DFT results

## zinc blende SeZn, hydrogen interstitial, defect charge of +1
HSE06 results
remark: its small supercell probably lowers the symmetry
shortest H–Se interatomic distance: 1.46 Å
shortest H–Zn interatomic distance: 2.16 Å
H–Zn distance (2nd to 4th nearest Zn atoms): 3.17 Å